Simulation summary

compound; system; functional; remark; result
bare W(110); ordered monolayer of the sulfonic acid C10H5F17O3S (R-SO3H → RSO3* + ½ H2, R = 1H,1H,2H,2H-perfluorodecyl), 2.36 molecules per nm², 1 per cell; BEEF-vdW on rev-vdW-DF2 geometries; "this kind of calculation missed its lab check; such changes were mostly too negative"; change in work function after coating (Δφ) -1.64 eV
bare Ru(0001); ordered monolayer of the phosphonic acid C8H19O3P (R-PO(OH)2 → RPO3* + H2, R = octyl), 3.97 molecules per nm², 1 per cell; BEEF-vdW on rev-vdW-DF2 geometries; "this kind of calculation missed its lab check; such changes were mostly too negative"; change in work function after coating (Δφ) -0.94 eV
Cu(111) (clean surface); ordered monolayer of the carboxylic acid C12H22O2 (R-COOH → RCOO* + ½ H2, R = undec-10-enyl), 4.55 molecules per nm², 1 per cell; rev-vdW-DF2; "this kind of calculation missed its lab check; such changes were mostly too negative"; change in work function after coating (Δφ) -0.72 eV
bare monoclinic HfO₂(001) substrate; ordered monolayer of the carboxylic acid C3H6O2 (R-COOH → RCOO* + H*, R = ethyl, H* on a surface anion), 3.79 molecules per nm², 1 per cell; rev-vdW-DF2; "this kind of calculation missed its lab check; such changes were mostly too negative; includes a rearrangement of the surface"; work function shift ΔΦ on coating (vacuum-level step, excluding band bending) -1.95 eV
bare α-Al2O3(0001); ordered monolayer of the amine C18H39N (R-NH2 → RNH2*, R = octadecyl), 3.41 molecules per nm², 2 per cell; BEEF-vdW on rev-vdW-DF2 geometries; "this kind of calculation missed its lab check; such changes were mostly too negative"; work function shift ΔΦ on coating (vacuum-level step, excluding band bending) -2.08 eV
clean TiN(100) surface; ordered monolayer of the alkyne C14H26 (R-C≡CH → RCC* + ½ H2, R = dodecyl), 3.74 molecules per nm², 1 per cell; r2SCAN+rVV10 on rev-vdW-DF2 geometries; "this kind of calculation missed its lab check; such changes were mostly too negative"; change in work function after coating (Δφ) 0.85 eV
Mo(110) (clean surface); ordered monolayer of the thiol C2H6S (R-SH → RS* + ½ H2, R = ethyl), 4.77 molecules per nm², 1 per cell; r2SCAN+rVV10 on rev-vdW-DF2 geometries; "this kind of calculation missed its lab check; such changes were mostly too negative"; change in work function after coating (Δφ) -2.18 eV
TiO₂ (anatase, (101) surface, no adsorbates); ordered monolayer of the amine C12H27N (R-NH2 → RNH2*, R = dodecyl), 3.45 molecules per nm², 2 per cell; rev-vdW-DF2; "this kind of calculation missed its lab check; such changes were mostly too negative"; work function shift ΔΦ on coating (vacuum-level step, excluding band bending) -2.26 eV
Co(0001) (clean surface); ordered monolayer of the amine C12H27N (R-NH2 → RNH2*, R = dodecyl), 3.81 molecules per nm², 1 per cell; rev-vdW-DF2; "this kind of calculation missed its lab check; such changes were mostly too negative"; change in work function after coating (Δφ) -2.59 eV
bare Au(111); ordered monolayer of the phosphonic acid C8H19O3P (R-PO(OH)2 → RPO3* + H2, R = octyl), 3.43 molecules per nm², 1 per cell; rev-vdW-DF2; "this kind of calculation missed its lab check; such changes were mostly too negative; without the herringbone reconstruction"; change in work function after coating (Δφ) -0.09 eV